First-principles data

We ran HSE on interstitial F in 4H-SiC in P63mc (in the lowest form on its migration path) (remark: a rival form or path lies close; not checked against measurements) and found that its lowest principal value of the force dipole tensor at defect charge q = -1, Fermi level at the top of the valence band (positive when it dilates the crystal) is 11.2 eV, its elastic dipole tensor, middle principal component, q = -1, EF at VBM, positive if the defect expands the lattice is 11.2 eV and its largest elastic dipole eigenvalue at charge -1, Fermi energy at the valence-band maximum (positive if the lattice expands) is 15.9 eV.
We ran r²SCAN on C at an interstitial site in monoclinic HfO2 in P21/c (in its lowest form at each charge) (remark: not checked against measurements) and found that its lowest principal value of the force dipole tensor at defect charge q = +2, Fermi level at the top of the valence band (positive when it dilates the crystal) is 3.6 eV, its elastic dipole tensor, middle principal component, q = +2, EF at VBM, positive if the defect expands the lattice is 8.2 eV and its largest elastic dipole eigenvalue at charge +2, Fermi energy at the valence-band maximum (positive if the lattice expands) is 13.1 eV.
When interstitial Co in diamond cubic Si in Fd-3m (in its lowest form at each charge) is calculated with DD-r2SCAN (remark: the spin is unsure), the algebraically smallest eigenvalue of Pij, the elastic dipole tensor, in the 0 charge state (positive if the crystal expands) is 3.4 eV, the P2 (q = 0), elastic dipole tensor eigenvalue with P1 ≤ P2 ≤ P3 (positive for expansion) is 3.4 eV and the elastic dipole tensor, max. principal value (q = 0, > 0 for expansion) is 3.7 eV.
We ran HSE on a Cd-for-Al substitution in alpha-Al2O3 in R-3c (in its lowest form at each charge) (remark: not checked against measurements) and found that its lowest principal value of the force dipole tensor at defect charge q = -1, Fermi level at the top of the valence band (positive when it dilates the crystal) is 10.6 eV, its elastic dipole tensor, middle principal component, q = -1, EF at VBM, positive if the defect expands the lattice is 25.0 eV and its largest elastic dipole eigenvalue at charge -1, Fermi energy at the valence-band maximum (positive if the lattice expands) is 25.0 eV.
When a Mo-for-Al substitution in 2H-AlN (in its lowest form at each charge) is calculated with DD-r2SCAN (remark: not checked against measurements), the lowest principal value of the force dipole tensor at defect charge q = +1, Fermi level at the top of the valence band (positive when it dilates the crystal) is 6.4 eV, the elastic dipole tensor, middle principal component, q = +1, EF at VBM, positive if the defect expands the lattice is 6.4 eV and the largest elastic dipole eigenvalue at charge +1, Fermi energy at the valence-band maximum (positive if the lattice expands) is 8.8 eV.
When a Fe-for-Ga substitution in beta-Ga2O3 (in its lowest form at each charge) is calculated with DD-r2SCAN (remark: the spin is unsure; the supercell may bias an open shell's anisotropy; not checked against measurements), the lowest principal value of the force dipole tensor at defect charge q = +1, Fermi level at the top of the valence band (positive when it dilates the crystal) is -3.4 eV, the elastic dipole tensor, middle principal component, q = +1, EF at VBM, positive if the defect expands the lattice is -1.9 eV and the largest elastic dipole eigenvalue at charge +1, Fermi energy at the valence-band maximum (positive if the lattice expands) is 3.6 eV.